compound, space group, functional, remark, result, lab value
trigonal GeSc2Sb2Te7, #156, rVV10, -, crystal density 5.695 g/cm^3; average nearest-neighbor distance 2.969 Å; unit cell dimension a 4.274 Å; c 23.95 Å; mean distance d_avg of the 6 nearest atoms from the Sc site 2.978 Å, -
trigonal TaCSi, #153, DFT (r2SCAN), -, crystal density 10.23 g/cm^3; average nearest-neighbor distance 2.322 Å; unit cell dimension a 4.596 Å; c 5.887 Å; mean distance d_avg of the 10 nearest atoms from the C site 2.531 Å, -
rhombohedral TaGaCGe, #160, DFT (PBE), -, crystal density 8.026 g/cm^3; average nearest-neighbor distance 2.162 Å; unit cell dimension a 3.363 Å; c 21.25 Å; mean distance d_avg of the 3 nearest atoms from the Ta site 2.091 Å, -
YAlSe3, P63/mmc, DFT (PBEsol), -, crystal density 4.663 g/cm^3; average nearest-neighbor distance 2.574 Å; unit cell dimension a 4.265 Å; c 15.95 Å; shortest Al nearest-neighbor distance 2.462 Å, -
trigonal SnNbTe4, #164, PBE+D3(BJ), -, crystal density 7.253 g/cm^3; average nearest-neighbor distance 2.884 Å; unit cell dimension a 3.819 Å; c 26.17 Å; mean distance d_avg of the 6 nearest atoms from the Nb site 2.824 Å, -
trigonal AlIn2SbAs2, #156, DFT (PBE), -, crystal density 4.934 g/cm^3; average nearest-neighbor distance 2.618 Å; unit cell dimension a 4.370 Å; c 10.75 Å; mean distance d_avg of the 4 nearest atoms from the Sb site 2.794 Å, -
tetragonal Bi2Mn2Cs, #139, DFT (PBE), not the ground state, crystal density 6.520 g/cm^3; average nearest-neighbor distance 3.065 Å; unit cell dimension a 4.659 Å; c 15.51 Å; mean distance d_avg of the 4 nearest atoms from the Bi site 2.832 Å, -
CdMnTe2, C2/m, DFT (PBE), -, crystal density 6.642 g/cm^3; average nearest-neighbor distance 2.905 Å; unit cell dimension a 7.312 Å; b-axis lattice constant 4.154 Å; c 7.349 Å; interaxial angle β in the conventional cell 108.8 °, -
Ni2Ge, P63/mmc, DFT (PBE), -, crystal density 8.795 g/cm^3; average nearest-neighbor distance 2.401 Å; unit cell dimension a 4.030 Å; c 5.101 Å; mean distance d_avg of the 11 nearest atoms from the Ge site 2.546 Å, "a = 3.934, c = 5.056 Å (B8_1)"
cubic ordered Si0.5Sn0.5, #225, DFT (PBEsol), -, crystal density 5.601 g/cm^3; average nearest-neighbor distance 2.792 Å; unit cell dimension a 5.584 Å; shortest Sn nearest-neighbor distance 2.792 Å, -
tetragonal Cd7Si, #123, DFT (r2SCAN), -, crystal density 7.962 g/cm^3; average nearest-neighbor distance 3.087 Å; unit cell dimension a 4.389 Å; c 8.823 Å; mean distance d_avg of the 12 nearest atoms from the Si site 3.089 Å, -
InBN2, R3m, DFT (PBEsol), -, crystal density 6.124 g/cm^3; average nearest-neighbor distance 1.701 Å; unit cell dimension a 3.050 Å; c 15.52 Å; mean distance d_avg of the 4 nearest atoms from the In site 2.078 Å, -